Simulation summary

At the ωB97M-V//ωB97X-D3(BJ) level, the gas-phase ion-pair formation e⁻ + CoCp(CO)(NMe3) → CoCp(CO)⁻ + NMe3⁺ + e⁻ (remark: not checked against measurements; a ground state's spin is unsure; spin-contaminated) shows a thermodynamic threshold energy at 0 K of 7.56 eV.